Calculated properties

Si44N62H26 supercell representing amorphous SiN:H with 20 at% H, one N2 molecule, lowest-energy site in one cell, centered 2.1 Å from the nearest atom of the pristine glass, shortest contact N–H 1.99 Å / rev-vdW-DF2 on r2SCAN+rVV10 geometries (remark: not checked against measurements; the glass is a bond-switching model; for the intact gas, which may also react with the glass) / solution energy (from the free gas, negative if bound) 0.41 eV
non-crystalline AlN, one H2 molecule, lowest-energy site in one cell, centered 2.37 Å from the nearest atom of the pristine glass, shortest contact H–N 2.21 Å / rev-vdW-DF2 on r2SCAN+rVV10 geometries (remark: not checked against measurements; a learned potential made the glass; for the intact gas, which may also react with the glass) / solution energy (from the free gas, negative if bound) 0.18 eV
interstitially incorporated Rh in amorphous WSi2, relaxed from the largest voids, site-averaged / r2SCAN (remark: not checked against measurements; a learned potential made the glass) / solution energy (against bulk Rh) -1.97 eV
NiAl in Pm-3m, Mg(Al) center / r2SCAN (remark: not checked against measurements) / solution energy (against bulk Mg and bulk Al) 1.06 eV
normal-density amorphous SiO2 generated by bond switching, one CO molecule, lowest-energy site in one cell, centered 3.27 Å from the nearest atom of the pristine glass, shortest contact C–O 3.09 Å / PBE0-D3(BJ) on r2SCAN+rVV10 geometries (remark: not checked against measurements; the glass is a bond-switching model) / solution energy (from the free gas, negative if bound) -0.34 eV
a-Si:H (10% H, H12Si108 cell), one CO molecule, lowest-energy site in one cell, centered 2.88 Å from the nearest atom of the pristine glass, shortest contact C–Si 2.62 Å / PBE0-D3(BJ) on r2SCAN+rVV10 geometries (remark: not checked against measurements; a learned potential made the glass; for the intact gas, which may also react with the glass) / solution energy (from the free gas, negative if bound) 0.15 eV
cobalt disilicide (CoSi2) in Fm-3m, #225, sodium on the cobalt site / RPBE on r2SCAN geometries (remark: not checked against measurements) / solution energy (against bulk Na and bulk Co) 4.84 eV
amorphous SiOₓ with x = 1.75 (modelled as Si40O70), one H2 molecule, at one cell's lowest site, centred 3.04 Å from the nearest atom of the undisturbed glass, closest contact H to O 2.78 Å / r2SCAN on r2SCAN+rVV10 geometries (remark: not checked against measurements; the glass is a bond-switching model) / solution energy (from the free gas, negative if bound) -0.04 eV
TiN in Fm-3m, Ni(N) center / r2SCAN (remark: not checked against measurements) / solution energy (against bulk Ni and N2) 5.61 eV
Ni3Si in Pm-3m, B bound to the Ni vacancy, B coordinated by 8 Ni and 4 Si, vacancy formation energy included, B from B2H6 releasing H2, removed Ni referenced to elemental Ni / RPBE on rescaled r2SCAN geometries (remark: not checked against measurements) / solution energy (without zero-point energy) 1.19 eV / solution energy (with zero-point energy from r2SCAN) 0.81 eV
TiC in Fm-3m, W on Ti's site / optB86b-vdW on r2SCAN geometries (remark: not checked against measurements) / solution energy (against bulk W and bulk Ti) 0.88 eV
NiSi in Pnma, Sn(Ni) center, element-rich limits at μ_i = μ_i(pure element) or where a vacancy formation energy reaches zero, other compounds neglected / r2SCAN (remark: not checked against measurements) / solution energy (Ni-rich, Sn from bulk Sn) 4.48 eV / solution energy (Si-rich, Sn from bulk Sn) 3.54 eV
an extra Zn atom in amorphous SiO2 of ordinary density, built by bond switching, charge +1, Fermi level at mid-gap, mean over cells' lowest sites / DD-PBE0 on r2SCAN geometries (remark: not checked against measurements; the glass is a bond-switching model) / solution energy (against a free Zn atom) 0.17 eV
an extra Ru atom in amorphous Ti38B25N37, relaxed from the largest voids, mean over sites / PBEsol on r2SCAN geometries (remark: not checked against measurements; a learned potential made the glass) / solution energy (against bulk Ru) 0.33 eV
interstitially incorporated Mg in amorphous MgAl2O4, in the 0 charge state, mean over the most stable site of each cell / r2SCAN+rVV10 on r2SCAN geometries (remark: not checked against measurements; a learned potential made the glass; charge or spin leaves the guest in some cells) / solution energy (against bulk Mg) 0.89 eV / solution energy (against a free Mg atom) -0.92 eV
interstitially incorporated Ca in amorphous InGaZnO4, total charge +2, E_F halfway between the band edges, sample mean over cells with the metal at each cell's lowest-energy site / r2SCAN (remark: not checked against measurements; a learned potential made the glass) / solution energy (against bulk Ca) -6.05 eV / solution energy (against a free Ca atom) -8.15 eV
WC in P-6m2, Ru(i) center / optB86b-vdW on r2SCAN geometries (remark: not checked against measurements) / solution energy (against bulk Ru) 10.80 eV
HfN in Fm-3m, Si(i) center / optB86b-vdW on r2SCAN geometries (remark: not checked against measurements; it pushes an atom of N off its site) / solution energy (against bulk Si) 7.39 eV
organosilicate glass (SiCOH) with one methyl group to three Si (modelled as Si30C10O55H30), one Ne atom, at one cell's lowest site, centred 3.03 Å from the nearest atom of the undisturbed glass, closest contact Ne to O 3.04 Å / r2SCAN+rVV10 (remark: not checked against measurements; the glass is a bond-switching model) / solution energy (from the free gas, negative if bound) -0.14 eV / zero-point correction to the solution energy 0.01 eV
W in Pm-3n, vacancy-trapped oxygen, the lowest of the inequivalent W sites, O next to 4 W, including the vacancy's formation, O taken from O2 gas / r2SCAN+rVV10 on rescaled r2SCAN geometries (remark: not checked against measurements) / solution energy (without zero-point energy) 1.68 eV / solution energy (with zero-point energy from r2SCAN) 1.70 eV
non-crystalline HfO2, one Kr atom, lowest-energy site in one cell, centered 0.35 Å from the nearest atom of the pristine glass, shortest contact Kr–O 2.79 Å / r2SCAN on r2SCAN+rVV10 geometries (remark: not checked against measurements; a learned potential made the glass; bonds of the glass change) / solution energy (from the free gas, negative if bound) 2.98 eV
Ta2N in P-31m, W(i) center / PBEsol on r2SCAN geometries (remark: not checked against measurements; a lower, disordered structure isn't counted; it pushes an atom of N off its site) / solution energy (against bulk W) 9.00 eV
borosilicate glass (Si30B8O72 model, Si:B = 15:4), one Ar atom, lowest-energy site in one cell, centered 3.57 Å from the nearest atom of the pristine glass, shortest contact Ar–O 3.58 Å / rev-vdW-DF2 on r2SCAN+rVV10 geometries (remark: not checked against measurements; the glass is a bond-switching model) / solution energy (from the free gas, negative if bound) -0.29 eV
Al3Sc in Pm-3m, Ag(Al) center / r2SCAN (remark: not checked against measurements) / solution energy (against bulk Ag and bulk Al) 0.15 eV
WN in Pm-3m, Zn on W's site / r2SCAN (remark: not checked against measurements) / solution energy (against bulk Zn and bulk W) 2.70 eV
non-crystalline Al2O3, one N2 molecule, lowest-energy site in one cell, centered 2.32 Å from the nearest atom of the pristine glass, shortest contact N–Al 2.14 Å / r2SCAN on r2SCAN+rVV10 geometries (remark: not checked against measurements; a learned potential made the glass; for the intact gas, which may also react with the glass) / solution energy (from the free gas, negative if bound) 1.06 eV
borophosphosilicate glass with a 3:2:14 molar ratio of boron to phosphorus to silicon (model composition Si28B6P4O75), one Ne atom, lowest-energy site in one cell, centered 3.05 Å from the nearest atom of the pristine glass, shortest contact Ne–O 3.05 Å / r2SCAN on r2SCAN+rVV10 geometries (remark: not checked against measurements; the glass is a bond-switching model) / solution energy (from the free gas, negative if bound) -0.08 eV
an extra Co atom in amorphous SiO2, charge 0, mean over cells' lowest sites / r2SCAN (remark: not checked against measurements; a learned potential made the glass) / solution energy (against bulk Co) 3.25 eV / solution energy (against a free Co atom) -1.38 eV
PSG with a 1:8 P:Si atomic ratio (modeled as Si32P4O74), one Ar atom, lowest-energy site in one cell, centered 3.02 Å from the nearest atom of the pristine glass, shortest contact Ar–O 3.16 Å / r2SCAN on r2SCAN+rVV10 geometries (remark: not checked against measurements; the glass is a bond-switching model) / solution energy (from the free gas, negative if bound) -0.03 eV
TiSi2 in Fddd, Sn on Si's site, rich limits set by the pure elements or spontaneous vacancies, ignoring other compounds / PBEsol on r2SCAN geometries (remark: not checked against measurements) / solution energy (Ti-rich, Sn from bulk Sn) 0.42 eV / solution energy (Si-rich, Sn from bulk Sn) 1.43 eV
RuTi in Pm-3m, W(Ru) center / optB86b-vdW on r2SCAN geometries (remark: not checked against measurements) / solution energy (against bulk W and bulk Ru) 1.24 eV
an extra Sn atom in amorphous sp²-bonded BN, charge +2, Fermi level at mid-gap, mean over cells' lowest sites / r2SCAN+rVV10 on r2SCAN geometries (remark: not checked against measurements; the glass is a bond-switching model; the glass settled further in some cells) / solution energy (against bulk Sn) 0.85 eV / solution energy (against a free Sn atom) -2.54 eV